BaSrZrTiO6 in F-43m / PBEsol / volume: 13.3 Å³/atom
TiNiSi2 in Pmmn, (100) surface, film thickness 3.8 Å / PBEsol / surface energy: 1.61 J/m2
BiSbS2I2 in Pmc21, sheet, 2 layers / PBEsol+D3(BJ) / ionization energy: 6.06 eV
Si in C2/m, (001) surface, hydrogen-terminated film, 20.4 Å thick / HSE06@PBE / ionization energy: 4.93 eV
rhombohedral MoSe2 / HSE06@PBE / calculated smallest direct gap: 1.816 eV; vs experiment: MoSe2 (P63/mmc): smallest direct gap = 1.55 eV (single crystal, 300 K, A exciton transition energy, exciton binding not added, piezoreflectance)
Zn3S2Se in R3m, (11-20) surface, film thickness 7.7 Å / HSEsol / ionization energy: 6.73 eV
PbCdSSe in R3m, (11-20) surface, 8.3 Å film / PBEsol / ionization energy: 5.01 eV
In2GaAlSb4 in P3m1, Mg substituting for In (site 1 of 2), under -2.4% of biaxial strain in the (0001) plane (on the ordered crystal's own axes), 1 in 8 / r2SCAN / substitution energy: -0.25 eV
TiVSi4 in C2, Mn_Ti, substituted fraction x = 1/6 / PBEsol / density of states within about 0.4 eV of the Fermi level: 0.481 states/eV per atom / spin polarisation near the Fermi level: -4.16 % / net spin moment of the cell: 1.527 μB / largest spin moment on one atom: 1.288 μB
Ga2SeS in P63mc / HSE06@PBE / calculated smallest direct gap: 1.934 eV
ordered CdSe0.5Te0.5 in P3m1, Cd_Te×, 36-atom simulation cell, +1.5% equibiaxial strain parallel to (0001) / PBE / mean outward shift of the defect site's first shell of neighbours: 0.086 Å / largest shift of a host atom: 0.153 Å
MnTe in P6_3/mmc, (11-20) surface, film thickness 8.3 Å / LDA (remark: not the ground state; doubtful: it includes the strain energy of another functional's geometry) / surface energy: 0.79 J/m2
full-Heusler Ni2MnSn, (110) surface, film thickness 8.4 Å / RPBE / net moment: 1.09 μB/atom
Zr2AsP3S12 in Pm / r2SCAN / volume: 25.3 Å³/atom
YNi2B2C in I4/mmm, (100) surface, film thickness 5.3 Å / CHGNet 0.3.0 (machine-learned potential) / surface energy: 1.16 J/m2
MgCdZn2S4 in P3m1 / PBEsol (remark: without LO-TO splitting) / top optical phonon: 379 cm-1
ScAlO3 in R3c, (11-20) surface, 7.5 Å film / MACE-MPA-0 (machine-learned potential) / surface energy: 1.41 J/m2
Al2InGaP4 in P-42m / PBE / volume: 22.1 Å³/atom
Sc2Ge2Te5 in P-3m1, Sb_Te (next to 3 Sc), substituted fraction x = 1/20 / HSE06 / calculated widest gap near the Fermi level: 0.716 eV / calculated gap between filled and empty levels: 0.000 eV
ordered In0.5Ga0.5Se in R3m, ultrathin sheet, 2-layer-thick film / HSE06@PBE / calculated band gap: 1.65 eV
SiCO4 in C2221, (110) surface, 13.3 Å film / PBE0@PBE / calculated smallest direct gap: 5.962 eV
W3ZrGeSi4 in Cm / PBEsol / energy of formation: -0.18 eV/atom
Nb2W2CN3 in Pm, Mo substituting for W (next to 2 C and 4 N), 1 in 6 / r2SCAN+rVV10 (remark: doubtful: it includes the strain energy of another functional's geometry) / substitution energy: -0.28 eV
TaVN2 in P-6m2 / PBE (remark: doubtful) / density of states within about 0.2 eV of the Fermi level: 0.088 states/eV per atom
Sn2PtS4Se2, ultrathin sheet / PBE / electron affinity: 4.80 eV
geikielite (MgTiO3) / PBEsol / calculated widest gap near the Fermi level: 3.591 eV / calculated gap between filled and empty levels: 3.591 eV; vs experiment: band gap = 3.7 eV (298 K)
BN in P-6m2, ultrathin sheet, 2-layer-thick film / LDA (remark: doubtful) / electron affinity: 1.83 eV; vs experiment: BN (cubic, F-43m): electron affinity = -0.3 eV
Na4MgTe2Cl2 in I4/mmm / PBE / bulk modulus: 25 GPa
Cd3Mg3SSe5 in P3m1, P substituting for Se (site 2 of 5), 1 in 20 / RPBE (remark: doubtful: the moment doesn't fit the electron count, so bands are partly filled on this k-mesh) / net spin moment of the cell: 0.555 μB / largest spin moment on one atom: 0.118 μB
Zr2Ti2NbN5 in C2/m, (100) surface, 8.9 Å film / PBEsol / mean distance to the nearest neighbour: 2.046 Å / distance between the film's outermost nuclei: 7.730 Å / shortest distance between two atoms: 1.908 Å
ordered InSb0.5As0.5 in I-42d / PET-MAD-S 1.6 (machine-learned potential) (remark: doubtful: the cell and its end members may not have kept one structure) / energy of mixing from InSb and InAs in the I-4m2 structure: -9.731 meV/atom
ordered Li2S0.5Se0.5 in R-3m, (11-20) surface, film thickness 4.2 Å / HSE06 / electron affinity: 1.73 eV